DFT results

crystal	case	theory	remark	permeation energy barrier ΔE_perm (top of the easiest pathway through the glass, with the free gas as zero) [eV]	energy barrier for diffusion along the easiest path through the glass (highest point minus lowest-energy site) [eV]
amorphous-phase SiO2	one HF molecule, bottleneck geometry for a single cell: centre to nearest atom of the empty glass 2.19 Å, ring composition 9 Si and 9 O, shortest guest–glass separation H···O 1.76 Å	r2SCAN on r2SCAN+rVV10 geometries	not checked against measurements; a learned potential made the glass	0.21	0.59